{"compound": "Cs₃HgCd₂F₉", "space_group": "P3̄m1", "method": "r2SCAN meta-GGA", "nearest neighbours (Cd–F) [Å]": 2.23, "nearest neighbours (Hg–F) [Å]": 2.31, "nearest neighbours (Cs–F) [Å]": 3.18}
{"compound": "Pd₂Pt₃Zn₄", "space_group": "P3̄m1", "method": "r2SCAN meta-GGA", "nearest neighbours (Pt–Zn) [Å]": 2.53, "nearest neighbours (Pd–Zn) [Å]": 2.59}
{"compound": "rubidium tetraperoxotantalate", "space_group": "I4̄2m", "method": "r2SCAN meta-GGA", "nearest neighbours (O–O) [Å]": 1.49, "nearest neighbours (Ta–O) [Å]": 2.00, "nearest neighbours (Rb–O) [Å]": 2.81}
{"compound": "Ag₃SiTe₄", "space_group": "I4̄2m", "method": "r2SCAN+rVV10", "nearest neighbours (Si–Te) [Å]": 2.53, "nearest neighbours (Ag–Te) [Å]": 2.74}